Compound & Symmetry & System & Theory & Result \\
\hline
EuN₇Si₄Y & P6₃mc & Mössbauer hyperfine parameters of 151Eu & r2SCAN & isomer shift against EuF3 (Eu) -14.4 mm/s; quadrupole coupling (Eu) 0.59 mm/s; field gradient Vzz (Eu) 0.47 ×10²¹ V/m²; field gradient's asymmetry (Eu) 0.00 \\
GaLaPtSi & Cmcm & - & r2SCAN & interband ε2 (0.5 eV) 22; interband ε2 (0.75 eV) 24; interband ε2 (1 eV) 23; interband ε2 (1.25 eV) 21; interband ε2 (1.5 eV) 18; interband ε2 (2 eV) 15 \\
Cu₂HfSi & Cmcm & - & r2SCAN & absorption of a small sphere in water (400 to 700 nm) 13 μm²/μm³; absorption of a small sphere in water (700 to 1350 nm) 4.3 μm²/μm³ \\
Co₃FeTa₂ & R-3m & - & r2SCAN & mean Bader charge (Ta) 0.86 e; mean Bader charge (Fe) -0.15 e; mean Bader charge (Co) -0.52 e \\
Pd₅Zn₃ & Cmmm & - & r2SCAN & absorption of a small sphere in water (400 to 700 nm) 19 μm²/μm³; absorption of a small sphere in water (700 to 1350 nm) 5.0 μm²/μm³ \\
Cr2Rh3Ir4 & C2/m & - & r2SCAN & mean Bader charge (Cr) 1.07 e; mean Bader charge (Rh) -0.14 e; mean Bader charge (Ir) -0.44 e \\
C₉H₁₃Cl₂CuN₃ & P-1 & - & r²SCAN+rVV10 & hole mass (at 4° from b) 28 m_e; hole mass (at 9° from [10−1]) 39 m_e \\
Ag₂LaZn₁₀ & Fmmm & - & r2SCAN & plasma frequency 4.90 eV; rms Fermi velocity 6.66 ×10⁵ m/s; resistivity times mean free path 15.1 ×10⁻¹⁶ Ω m²; lowest plasma frequency 4.29 eV; highest plasma frequency 5.70 eV; resistivity times mean free path along best axis 12.7 ×10⁻¹⁶ Ω m² \\